First-principles data

1. GaAl7N8 [Cm], Gd on Ga's site, an ordered alloy: HSE06 r$_{min}$(Gd–N), charge state q = +1 2.16 Å, off-center distance of the Gd dopant, charge state +1 0.16 Å, r$_{min}$(Gd–N), charge state q = 0 2.17 Å, off-center distance of the Gd dopant, charge state 0 0.05 Å